crystal & system & method & remark & alloy formation energy referenced to the corresponding GeSe and GeS sheets [meV per atom] \\
\hline
Ge$_4$SeS$_3$ & 2D sheet & LDA+SOC & doubtful: it includes the strain energy of another functional's geometry & 5.895 \\
Ge$_2$SeS & 2D sheet & PET-OMAD-S (machine-learned potential) & - & 4.289 \\